First-principles data

BiSO3F (space group #11) / GGA-PBEsol / average distance between Bi and its 7 nearest neighbours: 2.382 Å